Computed values

According to rSCAN, Al6IrNi2Ru3 (space group P4mm) (remark: doubtful: the average over energy may be far from the value at the Fermi level itself, and can even change the other way) has a mean density of states in a window of roughly ±0.4 eV centred on EF of 0.350 states/eV per atom.

At the LDA level, a B-for-C substitution in AlCZr2 MAX phase (space group P6_3/mmc) (site fraction 1/8) (remark: doubtful: it includes the strain energy of another functional's geometry) shows a ΔE_sub of 1.4 eV.

According to PBE, As2PbPd2 (space group P4/nmm) has a cell parameter a of 4.414 angstrom and a cell length c of 10.42 angstrom.

At the PBE level, a tetragonal OSZr(100) slab (space group P4/nmm) (5.4-Å-thick slab) shows a specific surface energy of 0.8 J m-2.

According to r2SCAN, Ta substituting for Mo (next to 6 Mo and 2 W) in WMo4 (space group C2/m) (6.25% Ta) has a mean density of states in a window of roughly ±0.4 eV centred on EF of 0.500 states/eV per atom.

According to PBEsol, a (110) film of LaSe (about 8 Å thick, with Pb for the outermost La) has a mean density of states in a window of roughly ±0.2 eV centred on EF of 0.543 states/eV per atom.

At the PBE level, a Sn-for-Nb substitution in K2NbO6Sb (space group Fm-3m) (site fraction 1/4) shows a calculated maximum bandgap in the neighbourhood of the Fermi energy of 1.297 eV and a calculated HOMO-LUMO energy gap ΔEHL of 0.000 eV.

At the RPBE level, the (001) surface of Ruddlesden-Popper Ba2SnO4 (space group I4/mmm) (13.2 Å film) (remark: doubtful: it includes the strain energy of another functional's geometry) shows a specific surface energy of 0.4 J m-2.

According to PBE, an orthorhombic perovskite GaLaO3(100) slab (11.0-Å-thick slab) has a CBM depth below vacuum of 3.2 eV.

At the PBE level, an Al-for-Si substitution (6-fold site) in γ-N4Si3 (site fraction 1/12) shows a cell parameter a of 7.817 angstrom, a mean dopant–neighbour distance over the 6 closest atoms of 1.964 angstrom and a change in average atomic volume of 1.129 %.

At the PBEsol level, a zinc-blende InSb(110) slab (space group F-43m) (13.9-Å-thick slab) shows an ionization potential (IP) of 4.5 eV. Experiment gives it an ionisation energy of 4.77 eV (single crystal, (110) face, photoelectric threshold).

According to PBEsol, Ge5Sn7 (space group Cm) has a cell parameter a of 22.66 angstrom, a unit cell dimension b of 4.355 angstrom, a cell length c of 7.197 angstrom and a conventional-cell β of 90.05 degrees.